Calculated properties

| Compound | Space group | Theory | Density [g/cm³] | Energy above competing phases [meV/atom] | Cohesive energy [eV/atom] | States at Fermi level [per eV per atom] |
|---|---|---|---|---|---|---|
| hexagonal Ti<sub>2</sub>HfN<sub>3</sub> | P6<sub>3</sub>/mmc | DFT-r2SCAN | 8.59 | 45 | 6.91 | 0.39 |